DFT results

At the rev-vdW-DF2 level, 1,3-CHD on Rh(111) with 3.0 preadsorbed CH<sub>2</sub>CHCH<sub>2</sub> per nm² (1.01 nm² cell, chd: 1,3-cyclohexadiene) (remark: this method missed its lab check on clean surfaces; the layer rearranges into a higher form than its reference, and a lower one may exist) shows a chemisorption or physisorption energy (negative if bound) of -1.28 eV and an E<sub>ads</sub> − E<sub>ads</sub>(clean surface), positive if weaker of 1.12 eV.
At the HSE06-D3//r2SCAN+rVV10 level, GeH<sub>4</sub> on hydroxylated monoclinic HfO<sub>2</sub>(001) with 7.6 bridging OH per nm² (associative (non-dissociative) adsorption at 0.95 nm⁻²) (remark: not checked against measurements) shows an E<sub>slab</sub>+ads − E<sub>slab</sub> − E<sub>ads</sub>,free of -0.41 eV.
According to rev-vdW-DF2, Ni(PF<sub>3</sub>)<sub>4</sub> on Al/Ni-terminated NiAl(110) in the presence of preadsorbed CH<sub>3</sub> (7.3 × 10¹⁴ cm⁻²) (1.64 nm² surface supercell) (remark: this method missed its lab check on clean surfaces) has a chemisorption or physisorption energy (negative if bound) of -0.50 eV and an E<sub>ads</sub> − E<sub>ads</sub>(clean surface), positive if weaker of -0.06 eV.
According to optB88-vdW//rev-vdW-DF2, adsorbed CH<sub>3</sub>OH on Mo(110) with preadsorbed Cl at 5.3 atoms/nm² (1.12 nm² surface supercell) (remark: the same calculation in rev-vdW-DF2 missed its lab check on clean surfaces) has a chemisorption or physisorption energy (negative if bound) of -0.75 eV and an E<sub>ads</sub> − E<sub>ads</sub>(clean surface), positive if weaker of 0.12 eV.